Calculations on monoclinic ordered CoAs₀.₅P₁.₅ in P2₁, No. 4 with HSE06 yield a computed band-gap energy of 0.76 eV.